First-principles data

optB88-vdW run on Ba (space group Im-3m) finished: cell length a = 4.903 Å [experimental value: a = 5.03 Å (bcc)]